Computed values

## Nb₂Te₃Se₃ (space group Pm)
TM results
remark: doubtful: it includes the strain energy of another functional's geometry
enthalpy of mixing ΔH_mix from the P21/m end members NbTe₃ and NbSe₃: 13.15 meV/atom